DFT results

As₂O₃ in Fdd2, #43 by DFT (r2SCAN) => density 3.671 g/cm³, average nearest-neighbor distance 1.783 Å, lattice parameter a 8.559 Å, b lattice parameter 18.57 Å, lattice parameter c 4.504 Å, average As-site bond length (4 nearest neighbors) 2.136 Å [experiment: As2O3 (arsenolite (cubic), Fd-3m): density 3.851 g/cm³ (323 K)]
SrS in Fm-3m, on the lattice of SrSe by DFT-PBE => Voigt–Reuss–Hill shear modulus 24.69 GPa, Young's modulus E in the Hill approximation 57.32 GPa, elastic tensor component C11 58.24 GPa, elastic tensor component C12 13.11 GPa, elastic tensor component C44 26.22 GPa
η-Cu₂In, keeping the Ni₂In lattice by PW91 => DOS near E_F (about ±0.2 eV) 0.168 states/eV per atom
SnGeSi in Imm2, +3% uniaxial strain along [100] by DFT-PBE => atomic volume 26.9 A^3/atom
CrSe₂V in C2/m, #12, +2% (001) biaxial strain by DFT-PBE => lattice parameter a 6.362 Å, b lattice parameter 3.943 Å, lattice parameter c 5.882 Å, density 5.875 g/cm³, average nearest-neighbor distance 2.584 Å, minimum first-shell distance around Se 2.569 Å
HgP4 in P41212 by HSE06@PBE => calculated smallest direct gap 1.094 eV
orthorhombic InS in Pnnm, started as P21/c by DFT-PBEsol => bulk elastic modulus 33 GPa
PbFCl-type ClFSr, under biaxial strain of +2.4% in the (001) plane, other dimensions fixed by HSE06@PBE => calculated energy band gap 7.37 eV
O₆Pb₂SnTi in Pmm2, #25 by DFT-PBE => calculated smallest direct gap 1.894 eV
Bi₂HgSi in P3m1, #156, 3 GPa by DFT-PBEsol => DOS near E_F (about ±0.2 eV) 0.506 states/eV per atom
ordered Ge₀.₈₇₅Sn₀.₁₂₅ in P3m1, #156, +3% (0001) biaxial strain by DFT-PBE => lattice parameter a 4.279 Å, lattice parameter c 13.47 Å, density 4.874 g/cm³, average nearest-neighbor distance 2.536 Å, minimum first-shell distance around Sn 2.651 Å, longest center-to-vertex distance in the Sn coordination polyhedron 2.706 Å
Zn2Ge2C3 in R3m by SevenNet-l3i5 (machine-learned potential) => lowest zone-center optical phonon frequency (negative if imaginary) 65.89 cm⁻¹